Task: estimate the r2SCAN, quasi-harmonic to first order result for trigonal dimagnesium silicate (P$\bar{3}$m1).
Answer: mean linear thermal expansion at 300 K by r2SCAN 9.6 10⁻⁶/K, mean linear thermal expansion from 300 to 1000 K by r2SCAN 11.5 10⁻⁶/K, mean Grüneisen parameter at 300 K by r2SCAN 1.26 and thermal pressure coefficient at 300 K by r2SCAN 3.35 MPa/K
Measurements on Mg2SiO4 (Pnma) find a Grüneisen parameter of 1.154 (298 K). Measurements on Mg2SiO4 (forsterite, Pnma) find a linear thermal expansion coefficient of 10.6 10⁻⁶/K (typical insulator ceramic).

Task: estimate the HSEsol, of the electrons alone, at long wavelengths result for AuGaS2 (Ibam).
Answer: birefringence 0.573 and refractive index 2.497

Task: estimate the r2SCAN+U result for monoclinic AuCuNa$_2$O$_4$ (P2/m) (temperature: 300).
Answer: lattice thermal conductivity in its best direction at 300 K by the Boltzmann equation in r2SCAN+U 28.19 W/(m K), mean lattice thermal conductivity with one isotope of each element at 300 K by the Boltzmann equation in r2SCAN+U 12.49 W/(m K), share of the heat-carrying phonons' scattering that is by four-phonon collisions at 300 K by the Boltzmann equation in r2SCAN+U 13.9 %, free path beyond which half of the heat is carried at 300 K by the Boltzmann equation in r2SCAN+U 21.2 nm, lattice thermal conductivity along a at 300 K by the Boltzmann equation in r2SCAN+U 3.18 W/(m K) and lattice thermal conductivity along b at 300 K by the Boltzmann equation in r2SCAN+U 28.19 W/(m K)

Q: What does HSE06 give for Ga11O15N (P1)?
A: The theoretical band gap is 3.49 eV.

Task: estimate the Boltzmann equation in PET-MAD, on a structure that the potential relaxed and DFT didn't result for tetragonal beryllium orthosilicate (I$\bar{4}$2d) (temperature: 300).
Answer: share of the lattice thermal conductivity that is tunnelling between modes at 300 K by the Boltzmann equation in a learned potential 0.93 %, share of the heat-carrying phonons' scattering that is by four-phonon collisions at 300 K by the Boltzmann equation in a learned potential 1.9 %, free path beyond which half of the heat is carried at 300 K by the Boltzmann equation in a learned potential 125.6 nm, lattice thermal conductivity along a at 300 K by the Boltzmann equation in a learned potential 89.60 W/(m K), lattice thermal conductivity along b at 300 K by the Boltzmann equation in a learned potential 89.60 W/(m K) and lattice thermal conductivity along c at 300 K by the Boltzmann equation in a learned potential 88.49 W/(m K)

Q: What does r²SCAN give for orthorhombic Pd$_3$ZnO$_7$ (Pnma)?
A: The volume is 12.2 Å³/atom.

Q: What does Boltzmann equation in r2SCAN+rVV10 give for monoclinic AuCuAs$_2$Te$_2$ (Cc) (temperature: 300)?
A: The mean lattice thermal conductivity at 300 K by the Boltzmann equation in r2SCAN is 1.91 W/(m K), the lattice thermal conductivity in its worst direction at 300 K by the Boltzmann equation in r2SCAN is 1.08 W/(m K), the ratio of the best direction's lattice thermal conductivity to the worst's at 300 K by the Boltzmann equation in r2SCAN is 2.36, the mean width of the phonons, as a share of their frequency, at 300 K by the Boltzmann equation in r2SCAN is 1.79 % and the share of the lattice thermal conductivity that is tunnelling between modes at 300 K by the Boltzmann equation in r2SCAN is 4.11 %.

Q: What does r2SCAN+DMFT at 600 K with a fixed double counting, paramagnetic, with an assumed rate for phonons give for tetragonal FeMnSi$_4$ (P4/mmm) (remark: with mostly assumed scattering)?
A: The resistivity at 600 K by DMFT is 121 μΩ cm and the Seebeck coefficient at 600 K by DMFT is -6 μV/K.

Q: What does an optimally tuned hybrid (PBE-based) give for AlAsO4 (P2/c)?
A: The tuned share of exact exchange at short range is 30.3 % and the spread of the Wannier function that it's tuned on is 0.84 Å².

Task: estimate the r²SCAN result for tetragonal Ti$_5$SiSb$_2$ (I4/mcm).
Answer: width of the hyperbolic range of photon energy 0.00 eV, chroma C* 3, lightness L* 72, redness a* 2, yellowness b* -2 and least plasma energy over polarisations 1.94 eV

Q: What does r²SCAN give for orthorhombic CoFe$_5$B$_2$ (Pmmn)?
A: The formation energy is -0.20 eV/atom.

Task: estimate the Boltzmann equation in PET-MAD, on a structure that the potential relaxed and DFT didn't result for tetragonal PtLu$_2$BaO$_5$ (P4/mbm) (temperature: 300).
Answer: share of the lattice thermal conductivity that is tunnelling between modes at 300 K by the Boltzmann equation in a learned potential 20.00 %, share of the heat-carrying phonons' scattering that is by four-phonon collisions at 300 K by the Boltzmann equation in a learned potential 10.0 %, free path beyond which half of the heat is carried at 300 K by the Boltzmann equation in a learned potential 5.0 nm, lattice thermal conductivity along a at 300 K by the Boltzmann equation in a learned potential 2.17 W/(m K), lattice thermal conductivity along b at 300 K by the Boltzmann equation in a learned potential 2.17 W/(m K) and lattice thermal conductivity along c at 300 K by the Boltzmann equation in a learned potential 3.26 W/(m K)